DFT results

Q: What does r2SCAN+rVV10 give for the etch step Cl2(g) → Cl (on a further Ge) + Cl (on a further Si), with the surface's Ge-Si parted (the first reaction of Cl2 near the Ge-Si dimer bond of (*Si)2(*SiH)GeH) on Si0.5Ge0.5(100)-(2×1), with one H on each dimer atom (at a site where one Ge atom starts bonded to H at 1.54, Si at 2.40, Si at 2.41, Si at 2.44 Å, 1.22 nm² cell) (remark: this method missed its lab check on barriers; another bond may react more easily; one random arrangement of the alloy)?
A: The activation barrier relative to the adsorbed state is 0.32 eV, the energy of the transition state relative to the isolated reactants is 0.06 eV, the reverse reaction barrier is 3.30 eV and the effective activation energy Ea,eff (largest uphill climb from any state to a later one) is 0.32 eV.

Task: estimate the HSE06 on r2SCAN+rVV10 geometries result for polar orthorhombic (Pca21) ZrO2 with Pb on 3.12% of the cation sites and compensating vacancies on 1.56% of the O sites (stress-free, one quasi-random Zr31PbO63 cell, uniform polarization reversal through the tetragonal structure).
Answer: calculated band gap (at the transition state) 4.0 eV

Q: What does HSE06-D3(BJ)//r2SCAN+rVV10 give for the reaction NH2(g) + H* → NH3(g) (abstraction by a radical) at a surface N adatom on AlN(0001)-2×2, N adatom structure, H-covered (1.00 nm² supercell) (remark: r2SCAN+rVV10 missed its lab check on barriers; no saddle was found; the barrier may be largely the molecule's release from another site; the surface has already gained unpaired spins)?
A: The activation barrier relative to the adsorbed state is 2.25 eV.

Q: What does B2GP-PLYP-D3(BJ)//ωB97X-D3(BJ) give for the gas-phase dissociative ionization e⁻ + GaFCl → GaCl⁺ + F + 2 e⁻ (remark: not checked against measurements)?
A: The thermochemical threshold at 0 K is 12.93 eV.